Simulation summary

otherwise H-covered Si(001)-2×1, strained by −1.5% in its plane, reaction Cl* + H* → HCl(g) (recombinative desorption) at the two atoms of one dimer (Si-Cl and Si-H), 2.29 nm² cell by r2SCAN+rVV10 (remark: the saddle may be that of another motion) => zero-point correction to the activation barrier -0.05 eV
a-SiO2 with 4.1 F atoms/nm², etch step (*O)SiF3 + CHF3(g) → *OCHF2 + SiF4(g) (CHF3 breaking the last Si-O back bond; once the site has reacted with 1 HF), at the Si that starts bonded to F at 1.56, F at 1.57, F at 1.57 and O at 1.61 Å, whose 1.61 Å bond breaks, 1.45 nm² cell by r2SCAN+rVV10 (remark: one patch of a glass that a learned potential made; one site of one small amorphous model; the surface is metastable, as it has a lower form) => zero-point correction to the activation barrier (from the adsorbed state) -0.04 eV, zero-point correction to the transition-state energy (relative to the separated reactants) -0.01 eV, zero-point correction to the adsorption energy before reaction 0.04 eV, zero-point correction to the reaction energy (from the separated reactants to the separated products) 0.00 eV